Q: What does DFT-PBE give for a neutral O interstitial in GeSiO4 [C2221] (24-atom cell, from the pure elements) (remark: doubtful: it includes the strain energy of another functional's geometry)?
A: The E_form is 1.94 eV.

Task: estimate the DFT-PBEsol result for neutral H_i in tetragonal ordered AlAs0.5Sb0.5 [P-4m2] (supercell size: 32 atoms, reference: pure elements).
Answer: E_form 1.60 eV

Q: What does SevenNet-l3i5+D3(BJ) (machine-learned potential) give for neutral H_i in trigonal selenium [P3121] (biaxially strained by -1% in the (0001) plane, supercell of 27 atoms, pure-element chemical potentials)?
A: The E_form is 0.54 eV.

Task: estimate the r2SCAN+D3(BJ)-ATM result for neutral v_S (site 1 of 3) in trigonal ordered GaSe0.625S0.375 [P3m1] (supercell size: 48 atoms, reference: pure elements).
Answer: E_form 3.70 eV